DFT results

La3PdPt2In3 (space group P-62m) was studied in r²SCAN, where its density of states at the Fermi level with spin-orbit coupling equals 0.78 per eV per atom. YIr2Ge2 (space group P4/nmm) was studied in r²SCAN, where its lightness in the CIE L*a*b* color space equals 76, its color coordinate a* equals 0.00, its CIELAB b* equals 6 and its chroma C* equals 6. Within r²SCAN, YHfCo10 (space group Pmmm) is found to have an Y atomic magnetic moment μ(Y) of -0.24 μ_B and a Hf atomic magnetic moment μ(Hf) of -0.37 μ_B. Ba2In2Sn7 (space group C2/m) was studied in r²SCAN, where its number of electrons in occupied 5p states per Ba atom equals 6.0, its mean energy of the filled barium 5p states measured from the Fermi level equals -13.89 eV, its number of electrons in occupied 5s states per In atom equals 1.5, its mean energy of the filled indium 5s states measured from the Fermi level equals -4.56 eV, its number of electrons in occupied 5p states per In atom equals 1.8 and its mean energy of the filled indium 5p states measured from the Fermi level equals -2.84 eV. Within r²SCAN, TlLaW2O8 (space group C2/m) is found to have an E_form of -2.59 eV atom⁻¹. Within r²SCAN, Mg5Pt6Zn (space group Cmmm) is found to have a product of resistivity and electron mean free path along the least favourable axis of 15.4 ×10⁻¹⁶ Ω m². PbCm2Br2 (space group P-3m1) was studied in r2SCAN+rVV10, where its conduction-band effective mass equals 0.40 m0. Within r2SCAN with spin–orbit coupling, Tl2ReOCl5 (space group I4mm) is found to have a r²SCAN bandgap including SOC of 0.79 eV. Within r²SCAN, K2Ir(IO3)6 (space group R-3) is found to have an E_form of -0.61 eV atom⁻¹. Within r²SCAN, NbV4Mo3 (space group Pmmm) is found to have a product of resistivity and electron mean free path along the least favourable axis of 7.70 ×10⁻¹⁶ Ω m². Within r²SCAN, RaBOF3 (space group P21/c) is found to have a distance between the nearest boron and oxygen atoms of 1.42 Å, a distance between the nearest boron and fluorine atoms of 1.45 Å and a distance between the nearest radium and fluorine atoms of 2.73 Å. Cr2Rh5Ir (space group Amm2) was studied in r²SCAN, where its N_3d(EF) of Cr in states/(eV·Cr atom) equals 1.07, its N_4d(EF) of Rh in states/(eV·Rh atom) equals 0.87 and its N_5d(EF) of Ir in states/(eV·Ir atom) equals 0.76. Within r2SCAN+rVV10, CsBiCuCl6 (space group C2) is found to have a magnetisation μ0M of 0.039 T. Within HSE, Ac2MnN4 (space group P21/m) is found to have a theoretical min. direct gap of 1.17 eV. LaBiIn2Se4 (space group P2/m) was studied in r2SCAN+rVV10, where its E_form equals -0.96 eV atom⁻¹. Within r²SCAN, Ti6Co5 (space group Cmmm) is found to have a product of resistivity and electron mean free path along the least favourable axis of 14.6 ×10⁻¹⁶ Ω m² and a spin polarization of the current of -5 %.